Computed values

We ran DFT (r2SCAN) on Y2MnRh2 (space group Immm) and found that its ΔE$_f$ is -0.74 eV per atom.

When TaAg (space group No. 67) is calculated with MACE-MPA-0 (machine-learned potential), the ΔE$_f$ is 0.12 eV per atom.

When ordered ZnSi$_{0.5}$Ge$_{0.5}$PSb (space group No. 1) ((3,3) superlattice) is calculated with MS0 (remark: doubtful: it includes the strain energy of another functional's geometry), the ΔE$_f$ is -0.08 eV per atom.

We ran hybrid DFT (HSE06) on Zr$_2$CuAsP (space group No. 156) ((2,2) superlattice) and found that its ΔE$_f$ is -1.04 eV per atom.

We ran optB86b-vdW on Pt$_5$Sn (space group No. 65) (remark: doubtful: it includes the strain energy of another functional's geometry) and found that its ΔE$_f$ is -0.22 eV per atom.

When NiCuSn$_4$ (space group No. 123) is calculated with BEEF-vdW (remark: doubtful: it includes the strain energy of another functional's geometry), the ΔE$_f$ is -0.03 eV per atom.

When MgCdCo2Ni2In2 (space group P-4m2) (1 + 1 superlattice) is calculated with hybrid DFT (HSE06) (remark: doubtful: it includes the strain energy of another functional's geometry), the ΔE$_f$ is -0.11 eV per atom.

We ran hybrid DFT (HSE06) on ordered TiTa$_{0.5}$Nb$_{0.5}$ (space group No. 25) ((1,1) superlattice) (remark: doubtful: it includes the strain energy of another functional's geometry) and found that its ΔE$_f$ is 0.08 eV per atom.

We ran PET-OMat-S (machine-learned potential) on Nb$_2$NiPt (space group No. 25) ((3,3) superlattice) and found that its ΔE$_f$ is -0.37 eV per atom.

We ran PET-OMAD-S (machine-learned potential) on Cd$_2$Mg$_4$S$_2$Te$_3$Se (space group No. 8) and found that its ΔE$_f$ is -0.86 eV per atom.

We ran vdW-DF-cx on Nb$_2$V$_2$PdIn (space group No. 35) ((2,2) superlattice) (remark: doubtful: it includes the strain energy of another functional's geometry) and found that its ΔE$_f$ is -0.12 eV per atom.

When Hf2Ta2WRu (space group P4/mmm) (1 + 1 superlattice) is calculated with DFT (r2SCAN), the ΔE$_f$ is -0.29 eV per atom.

When Ni2BC (space group Amm2) (1 + 1 superlattice) is calculated with MS-B86bl, the ΔE$_f$ is 0.17 eV per atom.

We ran DFT (r2SCAN) on Cu3Au-type MnNi$_3$ and found that its ΔE$_f$ is -0.21 eV per atom.

When ordered Ba$_{0.5}$Ca$_{0.5}$Au$_3$Ga (space group No. 99) ((1,1) superlattice) is calculated with AM05 (remark: doubtful: it includes the strain energy of another functional's geometry), the ΔE$_f$ is -0.43 eV per atom.

When A15 Nb$_3$Si is calculated with DFT (LDA) (remark: doubtful: it includes the strain energy of another functional's geometry), the ΔE$_f$ is -0.40 eV per atom.

When TaTiW$_2$ (space group No. 51) ((4,4) superlattice) is calculated with DFT (r2SCAN), the ΔE$_f$ is 0.02 eV per atom.

We ran DFT (PBEsol) on Li2Cd2Ag (space group P4/n) (2 + 2 superlattice) and found that its ΔE$_f$ is -0.19 eV per atom.

We ran RPA@PBEsol on MnFe2Si (space group P4/mmm) (remark: doubtful: it includes the strain energy of another functional's geometry) and found that its ΔE$_f$ is -0.19 eV per atom.

When TiTaRe$_2$Mo$_2$ (space group No. 44) ((1,1) superlattice) is calculated with r2SCAN+rVV10 (remark: doubtful: it includes the strain energy of another functional's geometry), the ΔE$_f$ is -0.08 eV per atom.

When AgAlCl$_3$I (space group No. 1) is calculated with hybrid DFT (HSE06), the ΔE$_f$ is -1.20 eV per atom.

When TiNbCo4 (space group Pmma) (2 + 2 superlattice) is calculated with vdW-DF-cx (remark: doubtful: it includes the strain energy of another functional's geometry), the ΔE$_f$ is -0.27 eV per atom.

We ran PET-OMAD-S (machine-learned potential) on PdPtSe4 (space group Pca21) (2 + 2 superlattice) and found that its ΔE$_f$ is -0.27 eV per atom.

When YPdAsP (space group No. 129) is calculated with DFT (PBEsol), the ΔE$_f$ is -0.99 eV per atom.

When RhCu3 (space group I4/mmm) is calculated with DFT (PBEsol), the ΔE$_f$ is 0.06 eV per atom.

When Ba$_3$SSe$_2$ (space group No. 164) is calculated with DFT (r2SCAN), the ΔE$_f$ is -2.40 eV per atom.

We ran RPA@r2SCAN on AgLaPd$_2$Al$_2$ (space group No. 164) and found that its ΔE$_f$ is -0.67 eV per atom.

When Zr$_2$ZnN (space group No. 63) is calculated with hybrid DFT (HSE06) (remark: doubtful: it includes the strain energy of another functional's geometry), the ΔE$_f$ is -1.11 eV per atom.

When NbTaCo$_3$Ir (space group No. 160) is calculated with BEEF-vdW (remark: doubtful: it includes the strain energy of another functional's geometry), the ΔE$_f$ is -0.22 eV per atom.

We ran optB88-vdW on a 2D sheet of Sb$_2$SSe$_2$ (remark: doubtful: it includes the strain energy of another functional's geometry) and found that its ΔE$_f$ is -0.25 eV per atom.

We ran optB88-vdW on CoAgCu$_4$ (space group No. 38) ((1,1) superlattice) (remark: doubtful: it includes the strain energy of another functional's geometry) and found that its ΔE$_f$ is 0.20 eV per atom.

We ran DFT (r2SCAN) on Fe6RuIr (space group P-6m2) (1 + 1 superlattice) (remark: doubtful: a missing or small moment may come from starting with too little spin, or none) and found that its ΔE$_f$ is 0.47 eV per atom.